First-principles data

- ordered Nb0.5Ta0.5Al3 [C2/m, No. 12], +2% biaxial strain in the (001) plane, other dimensions held: r2SCAN+rVV10 theoretical band-gap energy 0.00 eV
- LiCa2GaO4 [P4/mmm]: PW91 theoretical band-gap energy 0.00 eV
- CaAgAs [P63/mmc]: hybrid DFT (HSE06) theoretical band-gap energy 0.43 eV
- FLi, -0.5% biaxial strain in the (001) plane: DFT (r2SCAN) theoretical band-gap energy 10.06 eV [experimental value: unstrained FLi (Fm-3m): band gap = 14.0 eV (approximate value)]
- ordered Mn2Ga0.5Al0.5B2 [C2/m, No. 12], +0.5% biaxial strain in the (010) plane: DFT (PBEsol) theoretical band-gap energy 0.00 eV
- O2SnZn [P2_1/m, No. 11]: HSE06@PBE theoretical band-gap energy 1.70 eV
- ordered In0.75Ga0.25S, nanosheet, +1% biaxial strain in its plane: DFT (PBE) theoretical band-gap energy 1.83 eV
- ordered GaSe0.5S0.5 [P-6m2, No. 187], P-6m2 order with 0% unlike pairs: DFT (r2SCAN) theoretical band-gap energy 1.54 eV
- AlGaNP [P3m1, No. 156], +3% uniaxial strain along [0001]: WC theoretical band-gap energy 0.00 eV
- O6Si2Sn [C2, No. 5]: PBE0@PBE theoretical band-gap energy 6.12 eV
- GaO2Rb [Fd-3m, No. 227], at 5 GPa: HSE06@PBE theoretical band-gap energy 4.61 eV
- Ge3HfO8 [Amm2, No. 38]: DFT (PBE) theoretical band-gap energy 1.70 eV